First-principles data

Ca2Zn2P3 in C2/m (at 300 K) was studied in r2SCAN, where its third-order force as a percentage of the second-order force for classical thermal displacements equals 21, its percentage contribution of four-phonon processes to the scattering of heat-carrying phonons equals 6 and its percentage of lattice thermal conductivity from wave-like tunnelling equals 8. Within r2SCAN, NiBa2Si3 in P-62m is found to have a ρ (I ∥ a) at 300 K of 240 μΩ-cm and a c-axis resistivity at 300 K of 21 μΩ-cm. MgFeCrO4 in P4122 (at 600 K) was studied in r2SCAN+U, where its third-order force as a percentage of the second-order force for classical thermal displacements equals 21, its percentage contribution of four-phonon processes to the scattering of heat-carrying phonons equals 6 and its percentage of lattice thermal conductivity from wave-like tunnelling equals 7. Li15Ge4 in I-43d was studied in r2SCAN, where its electron–phonon coupling constant λ equals 0.45, its proportion of the total e-ph coupling strength λ carried by the three lowest-lying branches equals 8 %, its T_c equals 0.90 K, its T_c (anisotropic) equals 1.1 K, its McMillan superconducting critical temperature equals 1.1 K and its T_c^AD equals 1.1 K. stillwellite-type barium borophosphate (at 600 kelvin) was studied in r2SCAN, where its phononic part of the thermal conductivity equals 1.7 W/(m·K), its isotopically pure lattice thermal conductivity equals 1.7 W/(m·K), its lattice thermal conductivity including grain-boundary scattering (100 nm grains) equals 1.6 W/(m·K), its phonon thermal diffusivity equals 0.62 mm²/s, its isochoric heat capacity Cv equals 2.72 MJ/(m³ K) and its C_v-weighted anharmonic phonon linewidth as % of frequency equals 5.1. ordered In0.875Ga0.125P in F-43m was studied in r2SCAN+rVV10 and r2SCAN (remark: signs depend on the cell's orientation), where its piezoelectric polarisation per unit strain, e14 equals -0.02 C/m2. Within r2SCAN, Te2O5 in P21 (remark: signs depend on the cell's orientation) is found to have a second-order NLO tensor element d23 of -12.3 pm/V, a second-order NLO tensor element d22 of -11.4 pm/V, a second-order NLO tensor element d14 of 11.1 pm/V and a second-order NLO tensor element d16 of -6.73 pm/V. Within r2SCAN, ordered Hg0.25Zn0.75S in Pmn2_1 is found to have an ε_s of 10.4. Mo2Ag6O7ClF3 in P3m1 was studied in r2SCAN, where its mean on-site force constant Φ_ii of Ag equals 49 N/m, its mean on-site force constant Φ_ii of Mo equals 801 N/m, its mean on-site force constant Φ_ii of O equals 221 N/m, its mean on-site force constant Φ_ii of Cl equals 63 N/m and its mean on-site force constant Φ_ii of F equals 86 N/m. HfY2S5 in Pnma was studied in r2SCAN, where its temperature coefficient of the band gap at 300 K equals -0.26 meV/K, its energy gap shift due to zero-point motion equals -93 meV, its ΔE_g at 300 K relative to the static-lattice gap equals -135 meV, its band gap shift ΔE_g at 300 K relative to 0 K equals -42 meV and its isotropic average of the electronic dielectric tensor equals 7.90. Cu2YO4 in C2/c was studied in r2SCAN, where its one-dimensional rms displacement of Y atoms at 0 K equals 0.034 Å, its one-dimensional rms displacement of Cu atoms at 0 K equals 0.037 Å and its one-dimensional rms displacement of O atoms at 0 K equals 0.053 Å. Within r2SCAN+rVV10, MoO2Br2 in Cc is found to have a cell volume per atom of 22.4 Å³ per atom.